First-principles data

| compound | space group | case | theory | remark | electron affinity [eV] |
|---|---|---|---|---|---|
| As1 Cd1 Cs2 H1 | P2₁/m | (100) surface plane, d_slab = 21.7 Å | N12-SX | - | 0.90 |
| Mo3 Re1 S10 Ta1 | Cm | two-dimensional structure, thickness of 2 layers | rVV10 | doubtful | 4.96 |